Calculated properties

transition-state theory on ωB97M-V//r2SCAN+rVV10 gives H2 adsorbed on methylated amorphous SiO2 (a model of SiOCH), with 2.8 Si-CH3 and 1.4 OH per nm², carrying the product of O-H* + Ru(EtCp)(dmpd) → O-Ru(EtCp)* + Hdmpd (1.45 nm² cell) (remark: not checked against measurements; one patch of a glass that a learned potential made; the precursor's own reaction is doubtful; the slab may have a lower form) an Arrhenius parameter Ea of molecular desorption at 250 °C of 0.37 eV, a base-10 logarithm of the rate constant for desorption of the intact molecule in s⁻¹ at 150 °C of 10.9, a base-10 logarithm of the rate constant for desorption of the intact molecule in s⁻¹ at 250 °C of 11.7, a base-10 logarithm of the rate constant for desorption of the intact molecule in s⁻¹ at 350 °C of 12.3 and a base-10 logarithm of the rate constant for desorption of the intact molecule in s⁻¹ at 450 °C of 12.7.

transition-state theory on rev-vdW-DF2//r2SCAN+rVV10 predicts that trichloro(cyclopentadienyl)hafnium adsorbed on (0001) surface of β-Si3N4 with 6.0 OH and 6.0 NH groups per square nanometre (1.50 nm² cell) (remark: not checked against measurements; includes a surface proton's move; the slab has a lower form) has an Arrhenius parameter Ea of molecular desorption at 250 °C of 0.89 eV, a base-10 logarithm of the rate constant for desorption of the intact molecule in s⁻¹ at 150 °C of 8.2, a base-10 logarithm of the rate constant for desorption of the intact molecule in s⁻¹ at 250 °C of 10.3, a base-10 logarithm of the rate constant for desorption of the intact molecule in s⁻¹ at 350 °C of 11.6 and a base-10 logarithm of the rate constant for desorption of the intact molecule in s⁻¹ at 450 °C of 12.6.